Relaxed structures from a DFT study of interstitial Li at the P core of the perfect 60° dislocation in InP (F-43m)

They can include metastable forms and reference structures, such as a clean host or a free molecule. Learned potentials proposed many of the starting structures, and made any amorphous part.

The defect in the dipole's cell (In288LiP288, charge +2), relaxed in r2SCAN:
577
Lattice="19.6787 -20.5315 -0.9592 23.5939 20.5315 0.4259 0 0 16.707" pbc="T T T"
P 23.934 -3.848 -0.063
In 19.063 -2.976 -0.068
In 26.347 -2.99 -0.056
P 16.716 -3.881 0.038
P 21.714 -7.256 0.124
P 29.09 -7.189 0.138
In 24.121 -6.409 0.091
P 31.574 -3.569 0.093
P 21.511 -17.532 0.216
In 23.966 -16.651 0.211
P 24.134 -14.088 0.228
In 26.58 -13.26 0.231
P 26.643 -10.674 0.192
In 21.779 -9.817 0.202
In 29.076 -9.799 0.22
In 16.913 -6.424 0.208
In 31.518 -6.224 0.193
P 11.411 -0.62 0.23
In 16.803 -16.679 0.274
P 16.948 -14.125 0.342
In 19.343 -13.24 0.267
P 19.38 -10.684 0.265
In 14.625 -9.849 0.401
P 14.554 -7.317 0.412
In 12.063 -3.092 0.442
In 34.2 -2.891 0.412
P 12.245 -10.709 0.54
In 9.826 -6.613 0.644
P 42.126 -0.464 0.591
In 37.462 0.438 0.621
P 34.992 -0.413 0.701
P 7.412 -7.327 0.77
P 9.801 -4.117 0.803
P 37.999 2.958 0.775
In 5.349 -2.935 0.939
In 33.449 4.068 0.946
In 35.858 7.305 0.894
P 33.441 6.574 1.008
In 1.297 0.47 1.118
P 31.091 3.187 1.075
In 31.017 10.685 1.111
P 6.028 -0.446 1.151
In 8.542 0.402 1.194
P 9.208 2.901 1.201
In 28.66 7.354 1.179
P 28.619 9.879 1.211
In 11.792 3.611 1.278
P 11.773 6.252 1.257
P 26.312 6.423 1.307
In 14.188 7.212 1.322
P 14.208 9.824 1.257
P 21.484 9.812 1.344
In 16.645 10.672 1.326
In 23.882 10.691 1.31
P 23.948 13.249 1.349
P 16.724 13.255 1.329
In 26.341 14.15 1.302
P 16.851 2.956 1.436
In 26.45 3.878 1.36
P 19.114 6.39 1.383
In 21.52 7.251 1.371
In 19.17 14.093 1.369
P 19.397 16.656 1.439
P 26.541 16.701 1.4
In 21.852 17.546 1.444
P 14.949 -0.552 1.544
P 24.108 2.958 1.47
In 19.266 3.828 1.468
In 17.3 0.418 1.638
P 22.163 -0.464 1.723
P 29.32 -0.42 1.714
In 24.529 0.426 1.711
P 20.284 -3.85 2.04
In 22.67 -2.99 2
In 31.42 0.861 2.027
P 27.679 -3.803 2.069
In 15.509 -3.032 2.112
In 30.121 -2.895 2.119
P 25.376 -7.246 2.191
In 20.493 -6.403 2.207
In 27.798 -6.381 2.209
In 20.35 -16.657 2.31
In 22.937 -13.23 2.318
P 22.991 -10.665 2.292
P 30.278 -10.725 2.317
In 25.414 -9.82 2.273
P 18.112 -7.274 2.299
P 32.73 -7.163 2.304
P 17.932 -17.568 2.355
P 20.521 -14.099 2.351
In 15.805 -13.234 2.441
In 18.192 -9.824 2.358
P 15.809 -10.694 2.479
In 13.362 -6.482 2.511
In 35.201 -6.389 2.455
P 13.216 -3.956 2.516
P 35.389 -3.81 2.507
In 11.049 -9.909 2.643
In 37.904 -2.992 2.571
P 11.014 -7.398 2.715
P 38.556 -0.484 2.703
In 41.004 0.435 2.685
In 34.043 0.684 2.833
In 6.282 -6.444 2.877
In 8.768 -3.17 2.925
In 36.948 3.923 2.876
P 6.372 -3.908 3.007
P 34.556 3.165 3.014
P 37.012 6.45 2.968
In 32.259 7.376 3.111
P 2.437 -0.426 3.196
In 4.901 0.468 3.237
In 29.917 4.051 3.174
P 32.219 9.889 3.183
P 9.517 -0.73 3.295
P 5.473 2.994 3.255
In 7.979 3.804 3.288
P 8.102 6.384 3.284
P 29.868 6.559 3.255
In 10.566 7.189 3.334
In 13.004 10.746 3.331
In 27.443 10.725 3.312
P 13.138 2.854 3.389
P 15.452 6.373 3.425
In 25.114 7.28 3.398
P 17.862 9.812 3.42
P 25.066 9.83 3.391
In 20.282 10.667 3.433
P 27.479 13.264 3.377
In 22.777 14.114 3.445
In 13.555 0.285 3.483
P 27.647 3.01 3.454
In 15.559 3.791 3.499
In 22.897 3.84 3.545
P 22.734 6.394 3.462
In 17.876 7.238 3.463
P 20.362 13.233 3.455
P 23.006 16.671 3.524
In 25.424 17.591 3.5
P 20.514 2.966 3.576
P 18.548 -0.456 3.77
P 25.759 -0.472 3.834
In 20.925 0.425 3.778
In 28.078 0.498 3.765
P 23.935 -3.849 4.114
In 19.06 -2.975 4.107
In 26.347 -2.99 4.121
P 16.714 -3.881 4.222
P 21.714 -7.256 4.302
P 29.091 -7.19 4.314
In 24.122 -6.411 4.268
P 31.575 -3.569 4.269
P 21.511 -17.533 4.392
In 23.966 -16.655 4.386
P 24.136 -14.09 4.404
In 26.58 -13.254 4.409
In 19.343 -13.24 4.445
P 19.38 -10.683 4.443
P 26.643 -10.67 4.37
In 21.78 -9.817 4.38
In 29.078 -9.802 4.392
In 16.912 -6.423 4.388
In 31.518 -6.225 4.369
P 11.411 -0.632 4.423
In 16.804 -16.678 4.452
P 16.948 -14.123 4.52
In 14.624 -9.848 4.577
P 14.552 -7.315 4.587
In 12.061 -3.081 4.628
In 34.2 -2.892 4.588
P 12.245 -10.709 4.715
In 9.824 -6.618 4.822
P 42.131 -0.463 4.766
In 37.464 0.438 4.797
P 7.41 -7.331 4.947
P 34.995 -0.415 4.878
P 9.803 -4.128 4.982
P 38 2.959 4.952
In 5.351 -2.933 5.114
In 33.449 4.068 5.123
In 35.857 7.305 5.071
P 33.441 6.574 5.184
P 6.033 -0.447 5.324
In 1.307 0.468 5.288
P 31.091 3.187 5.251
In 31.015 10.683 5.287
In 8.556 0.395 5.351
P 9.21 2.902 5.375
P 11.774 6.26 5.433
In 28.66 7.353 5.357
P 14.209 9.828 5.434
P 28.618 9.878 5.388
In 11.789 3.62 5.455
In 26.449 3.878 5.536
P 26.311 6.422 5.483
In 14.189 7.216 5.497
In 21.521 7.252 5.548
P 21.486 9.813 5.52
In 16.645 10.675 5.503
In 23.883 10.692 5.486
P 23.95 13.25 5.526
P 16.725 13.258 5.506
In 19.171 14.094 5.546
In 26.342 14.151 5.478
P 16.859 2.959 5.616
P 24.107 2.958 5.645
In 19.269 3.828 5.648
P 19.116 6.391 5.559
P 19.399 16.657 5.615
P 26.542 16.701 5.576
In 21.855 17.548 5.619
P 14.924 -0.546 5.665
In 17.27 0.413 5.812
P 22.164 -0.464 5.9
P 29.32 -0.421 5.89
In 24.53 0.426 5.889
P 20.282 -3.849 6.217
P 27.68 -3.804 6.245
In 22.668 -2.99 6.177
In 31.42 0.859 6.197
In 15.501 -3 6.286
In 30.121 -2.895 6.295
P 25.376 -7.247 6.369
In 20.492 -6.401 6.383
In 27.798 -6.382 6.384
P 17.933 -17.569 6.532
In 20.352 -16.658 6.487
P 20.522 -14.1 6.527
In 22.939 -13.232 6.493
P 22.992 -10.667 6.469
P 30.277 -10.721 6.494
In 18.19 -9.823 6.535
In 25.415 -9.822 6.453
P 18.111 -7.273 6.477
P 32.73 -7.161 6.481
In 15.804 -13.232 6.618
In 35.202 -6.388 6.631
P 15.807 -10.691 6.656
In 13.363 -6.482 6.689
P 13.22 -3.959 6.694
P 35.389 -3.809 6.684
In 37.904 -2.991 6.747
In 11.049 -9.911 6.82
P 11.016 -7.401 6.891
P 38.556 -0.483 6.879
In 41.005 0.435 6.858
In 34.043 0.683 7.007
In 6.282 -6.443 7.052
In 8.77 -3.172 7.095
In 36.947 3.923 7.052
P 37.012 6.45 7.145
P 6.372 -3.907 7.183
P 34.555 3.165 7.19
In 32.259 7.375 7.289
P 2.438 -0.427 7.373
In 4.904 0.467 7.404
P 5.474 2.994 7.431
In 29.917 4.049 7.352
P 29.868 6.558 7.432
P 32.219 9.888 7.36
P 9.518 -0.73 7.466
In 7.981 3.804 7.455
P 8.103 6.384 7.461
In 10.566 7.194 7.505
In 13.004 10.749 7.506
In 27.444 10.725 7.489
In 13.556 0.273 7.624
P 13.14 2.849 7.56
P 27.646 3.01 7.631
P 15.453 6.374 7.6
P 22.736 6.395 7.639
In 17.877 7.238 7.638
In 25.115 7.28 7.575
P 17.862 9.812 7.596
P 25.067 9.83 7.568
In 20.283 10.668 7.609
P 20.362 13.233 7.631
P 27.479 13.264 7.554
In 22.778 14.114 7.621
In 15.558 3.792 7.671
In 22.9 3.841 7.722
P 23.006 16.671 7.7
In 25.424 17.59 7.674
P 20.519 2.966 7.754
P 18.544 -0.456 7.939
In 28.08 0.499 7.942
P 25.761 -0.472 8.01
In 20.921 0.425 7.953
P 23.935 -3.849 8.29
In 19.055 -2.973 8.283
In 26.348 -2.99 8.297
In 24.121 -6.41 8.444
P 16.707 -3.875 8.393
P 31.575 -3.568 8.447
P 26.645 -10.677 8.55
P 21.714 -7.256 8.477
P 29.09 -7.188 8.49
In 31.518 -6.224 8.546
P 21.515 -17.533 8.57
In 16.803 -16.679 8.627
In 23.972 -16.654 8.561
P 24.136 -14.09 8.582
In 26.583 -13.264 8.589
In 19.343 -13.241 8.62
P 19.38 -10.684 8.618
In 21.779 -9.817 8.555
In 29.076 -9.799 8.567
In 16.909 -6.417 8.563
P 11.414 -0.627 8.595
P 16.948 -14.124 8.696
In 14.623 -9.844 8.756
P 14.55 -7.311 8.768
In 12.063 -3.077 8.798
In 34.2 -2.891 8.765
P 12.245 -10.709 8.893
P 42.127 -0.464 8.94
In 9.825 -6.62 8.996
In 37.463 0.438 8.974
P 7.41 -7.331 9.123
P 34.992 -0.413 9.055
P 37.998 2.959 9.128
P 9.808 -4.129 9.151
In 35.858 7.305 9.248
In 5.348 -2.935 9.286
In 33.449 4.068 9.3
P 31.091 3.187 9.428
P 33.441 6.574 9.361
P 6.029 -0.447 9.499
In 8.551 0.397 9.509
In 1.299 0.47 9.457
P 9.215 2.899 9.545
In 28.66 7.353 9.533
In 31.016 10.683 9.464
In 11.793 3.622 9.616
P 11.774 6.262 9.606
P 14.209 9.83 9.609
P 28.618 9.878 9.565
In 26.45 3.878 9.714
P 19.118 6.391 9.735
P 26.311 6.422 9.66
In 14.191 7.218 9.67
In 21.522 7.252 9.724
P 21.486 9.813 9.697
In 16.646 10.675 9.679
In 23.883 10.692 9.663
P 23.949 13.25 9.702
P 16.725 13.258 9.682
In 19.17 14.094 9.722
In 26.341 14.15 9.654
P 14.923 -0.546 9.833
P 16.864 2.958 9.787
P 24.108 2.958 9.824
In 19.273 3.828 9.823
P 19.397 16.657 9.791
P 26.54 16.7 9.752
In 21.852 17.547 9.793
In 17.272 0.41 9.984
P 22.164 -0.464 10.074
P 29.321 -0.42 10.068
In 24.53 0.426 10.064
P 20.284 -3.85 10.389
P 27.68 -3.804 10.422
In 22.669 -2.99 10.352
In 31.42 0.861 10.38
P 25.376 -7.246 10.545
In 15.503 -2.999 10.463
In 30.121 -2.895 10.473
P 22.991 -10.666 10.646
In 25.413 -9.82 10.627
P 18.112 -7.275 10.649
In 20.493 -6.402 10.559
In 27.798 -6.381 10.562
P 17.932 -17.569 10.707
In 20.349 -16.658 10.661
P 20.521 -14.101 10.704
In 22.937 -13.231 10.67
P 30.275 -10.716 10.67
In 18.191 -9.824 10.71
P 32.73 -7.16 10.658
In 15.804 -13.234 10.794
P 15.808 -10.694 10.832
In 35.202 -6.388 10.808
In 13.361 -6.473 10.869
P 13.216 -3.947 10.875
P 35.389 -3.809 10.861
In 37.905 -2.992 10.924
In 11.05 -9.911 10.997
In 41.006 0.434 11.035
P 11.016 -7.4 11.067
P 38.557 -0.484 11.055
In 6.283 -6.444 11.227
In 34.044 0.683 11.187
In 36.947 3.923 11.229
In 8.778 -3.179 11.262
P 37.012 6.45 11.322
P 6.377 -3.906 11.355
P 34.556 3.165 11.367
P 2.419 -0.427 11.546
In 29.917 4.051 11.528
In 32.259 7.376 11.465
P 32.219 9.889 11.537
P 9.5 -0.722 11.642
In 4.871 0.477 11.555
P 5.481 2.992 11.611
In 8.001 3.779 11.637
P 8.105 6.365 11.646
P 29.868 6.559 11.608
P 13.151 2.866 11.729
In 10.557 7.204 11.665
P 25.067 9.83 11.745
In 13.005 10.749 11.682
In 27.444 10.725 11.665
P 27.48 13.265 11.73
In 13.583 0.293 11.795
P 27.647 3.01 11.808
In 15.577 3.798 11.843
P 15.457 6.378 11.775
P 22.735 6.395 11.816
In 17.882 7.24 11.813
In 25.114 7.28 11.752
P 17.863 9.814 11.773
In 20.283 10.668 11.786
P 20.361 13.233 11.808
In 22.776 14.113 11.797
In 25.417 17.588 11.847
P 20.517 2.965 11.932
In 22.899 3.841 11.9
P 23.001 16.67 11.876
P 18.549 -0.46 12.109
In 20.924 0.425 12.128
In 28.078 0.498 12.118
P 25.76 -0.472 12.187
P 23.934 -3.848 12.466
In 19.061 -2.976 12.457
In 26.347 -2.99 12.474
In 24.121 -6.41 12.621
P 16.716 -3.884 12.562
P 31.575 -3.569 12.624
P 21.51 -17.532 12.745
In 23.965 -16.655 12.737
P 26.643 -10.674 12.723
In 21.779 -9.817 12.732
In 29.075 -9.801 12.748
P 21.714 -7.256 12.654
P 29.09 -7.19 12.668
In 16.913 -6.425 12.737
In 31.518 -6.225 12.723
P 11.424 -0.629 12.726
In 16.804 -16.679 12.804
P 24.135 -14.091 12.757
In 26.58 -13.258 12.762
In 19.343 -13.241 12.797
P 19.38 -10.684 12.794
P 16.948 -14.125 12.872
In 14.624 -9.848 12.931
P 14.552 -7.315 12.94
In 34.201 -2.892 12.942
In 12.067 -3.09 12.991
P 12.245 -10.709 13.07
P 42.127 -0.463 13.12
In 9.826 -6.624 13.172
P 34.996 -0.415 13.231
In 37.466 0.437 13.151
P 7.41 -7.329 13.3
P 9.808 -4.129 13.324
P 37.999 2.958 13.305
In 35.857 7.305 13.425
In 5.335 -2.962 13.459
In 33.449 4.068 13.477
P 33.441 6.574 13.538
In 1.3 0.471 13.642
P 31.091 3.187 13.604
In 31.016 10.684 13.641
P 5.934 -0.452 13.68
In 8.393 0.334 13.654
P 9.236 2.839 13.745
In 28.66 7.353 13.71
P 28.619 9.878 13.742
In 11.842 3.731 13.768
P 11.772 6.316 13.787
P 26.311 6.423 13.837
In 14.21 7.23 13.849
P 14.21 9.836 13.788
In 23.881 10.689 13.84
In 26.336 14.145 13.83
In 26.45 3.878 13.89
P 19.114 6.388 13.912
In 21.52 7.25 13.902
P 21.483 9.811 13.874
In 16.649 10.678 13.856
P 23.945 13.247 13.879
P 16.725 13.259 13.86
In 19.171 14.094 13.9
P 26.526 16.696 13.929
P 14.932 -0.558 14.01
P 16.86 2.949 13.964
P 24.108 2.958 14
In 19.27 3.825 14.002
P 19.398 16.657 13.969
In 21.853 17.547 13.973
P 29.319 -0.421 14.244
In 17.282 0.402 14.155
In 24.53 0.426 14.242
P 22.164 -0.464 14.252
In 22.669 -2.99 14.529
In 31.421 0.859 14.55
P 20.283 -3.849 14.568
P 27.679 -3.804 14.599
In 15.52 -3.014 14.632
In 30.121 -2.895 14.649
P 25.375 -7.246 14.721
In 20.493 -6.402 14.736
In 27.798 -6.381 14.739
Li 11.134 0.878 14.745
In 20.349 -16.657 14.84
In 22.936 -13.231 14.846
P 22.991 -10.666 14.822
In 25.413 -9.82 14.804
P 18.113 -7.275 14.827
P 32.729 -7.161 14.836
P 17.932 -17.569 14.885
P 20.521 -14.1 14.88
P 30.275 -10.718 14.851
In 18.192 -9.824 14.887
In 15.804 -13.234 14.971
P 15.808 -10.694 15.008
In 13.365 -6.486 15.043
In 35.201 -6.388 14.986
P 35.388 -3.809 15.039
P 13.233 -3.958 15.051
In 37.904 -2.992 15.102
In 11.05 -9.909 15.175
P 11.016 -7.398 15.246
P 38.556 -0.484 15.234
In 41.005 0.434 15.214
In 6.279 -6.449 15.407
In 8.765 -3.207 15.436
In 34.043 0.682 15.36
In 36.947 3.923 15.406
P 6.363 -3.91 15.535
P 34.555 3.164 15.543
P 37.012 6.45 15.499
In 32.259 7.376 15.642
P 2.421 -0.425 15.732
In 29.918 4.05 15.706
P 32.219 9.89 15.713
P 9.476 -0.741 15.831
In 4.873 0.483 15.791
P 5.473 2.998 15.785
In 7.987 3.789 15.81
P 8.101 6.373 15.812
P 29.868 6.559 15.785
In 27.443 10.723 15.842
P 13.109 2.8 15.9
In 10.555 7.201 15.881
In 25.114 7.279 15.929
P 25.066 9.829 15.922
In 13.005 10.748 15.864
P 27.476 13.263 15.907
P 27.647 3.011 15.985
In 15.552 3.771 16.014
P 15.444 6.357 15.956
P 22.734 6.394 15.993
In 17.873 7.228 15.992
P 17.858 9.804 15.95
In 20.279 10.663 15.963
P 20.36 13.23 15.985
In 22.775 14.111 15.976
In 25.42 17.589 16.033
In 13.699 0.205 16.075
P 20.517 2.965 16.109
In 22.899 3.84 16.076
P 23.002 16.67 16.055
P 18.546 -0.459 16.291
In 20.924 0.424 16.306
In 28.079 0.499 16.295
P 25.76 -0.472 16.364
